Simulation summary

Task: estimate the r²SCAN+rVV10 result for Pca2₁ Hf$_{0.5}$Zr$_{0.5}$O$_2$ with Mg on 6.25% and W on 6.25% of the cation sites (no applied stress, one SQS realization with cell contents Hf$_{14}$Zr$_{14}$Mg$_2$W$_2$O$_{64}$).
Answer: average clamped static dielectric constant 23.7, static dielectric constant along the long a axis at fixed strain 20.5, ε$_b$ at fixed strain (static) 25.6 and ε$_{33}$^S (static, polar axis c) 25.2

Q: What does r²SCAN+rVV10 with PBEsol's Born charges and ε∞ give for a (001) SrZrO$_3$/BaZrO$_3$ perovskite SL ((1/1) cation-plane superlattice, fully relaxed to zero stress, SG P21/m, pseudocubic setting a ≤ b, single-domain, 0 K, constant strain) (remark: not checked against measurements; its symmetry isn't settled)?
A: The orientationally averaged static dielectric constant is 40.1, the cross-plane static dielectric constant κ is 41.8, the a-axis static dielectric constant is 39.2, the static ε$_r$ along b is 39.4 and the static dielectric constant along c is 41.7.

Q: What does LDA give for polar orthorhombic (Pca21) Hf$_{0.5}$Zr$_{0.5}$O$_2$ with Sc on 6.25% of the cation sites and Cl on 3.12% of the anion sites (no applied stress, one SQS realization with cell contents Hf$_{15}$Zr$_{15}$Sc$_2$O$_{62}$Cl$_2$)?
A: The average clamped static dielectric constant is 23.2, the static dielectric constant along the long a axis at fixed strain is 20.6, the ε$_b$ at fixed strain (static) is 24.8 and the ε$_{33}$^S (static, polar axis c) is 24.1.

Q: What does LDA give for Al-doped m-ZrO$_2$ (P21/c, 6.25% cation substitution, 1.56% of O sites vacant for charge compensation, dopants filling successive cation planes normal to the polar-phase c axis) (Zr$_{30}$Al$_2$O$_{63}$ supercell, cell shape and volume relaxed to zero stress)?
A: The average clamped static dielectric constant is 20.0, the smallest principal component of the clamped static dielectric tensor is 16.7, the intermediate principal clamped static permittivity ε^S is 20.9 and the ε$_{max}$^S (static, largest principal value) is 22.3.

Q: What does r²SCAN+rVV10 give for t-ZrO$_2$ (space group P42/nmc) with 3.12% Mg on cation sites, 1.56% compensating V_O and 1.56% uncompensated V_O, each per O site (no applied stress, one SQS realization with cell contents Zr$_{31}$MgO$_{62}$) (remark: this method missed its lab check)?
A: The average clamped static dielectric constant is 44.6, the smallest principal component of the clamped static dielectric tensor is 19.6, the intermediate principal clamped static permittivity ε^S is 56.3 and the ε$_{max}$^S (static, largest principal value) is 57.8.

Q: What does LDA give for Li-doped tetragonal (P42/nmc) Hf$_{0.5}$Zr$_{0.5}$O$_2$ with Li on 6.25% of cation sites and compensating vacancies on 4.69% of O sites (no applied stress, one SQS realization with cell contents Hf$_{15}$Zr$_{15}$Li$_2$O$_{61}$) (remark: the same calculation in r2SCAN+rVV10 missed its lab check; the tetragonal cell is distorted, and is tetragonal only on average; the cell is held, and may deform if free; the atoms moved further after the cell was relaxed, which leaves some stress; nearer to cubic than to tetragonal)?
A: The average clamped static dielectric constant is 39.0, the smallest principal component of the clamped static dielectric tensor is 25.3, the intermediate principal clamped static permittivity ε^S is 31.4 and the ε$_{max}$^S (static, largest principal value) is 60.3.

Task: estimate the LDA result for monoclinic (P21/c) HfO2 with Si on 6.25% of the cation sites and Ti on 6.25% of the cation sites (stress-free, one quasi-random Hf28Si2Ti2O64 cell) (remark: a more distorted form of the stress-free monoclinic phase is lower).
Answer: average clamped static dielectric constant 18.9, smallest principal component of the clamped static dielectric tensor 15.6, intermediate principal clamped static permittivity ε^S 19.2 and ε$_{max}$^S (static, largest principal value) 21.9

Q: What does r²SCAN+rVV10 with PBEsol's Born charges and ε∞ give for (In, Ta) co-doped anatase TiO$_2$ (1 In_Ti + 1 Ta_Ti in 16 f.u.) (lowest-energy arrangement found, stress-free, space group Pm, axes of the ideal anatase cell with a ≤ b, single domain at 0 K, clamped strain) (remark: this method missed its lab check; functionals disagree on whether it's polar)?
A: The orientationally averaged static dielectric constant is 59.1, the a-axis static dielectric constant is 86.8, the static ε$_r$ along b is 65.1 and the static dielectric constant along c is 25.3.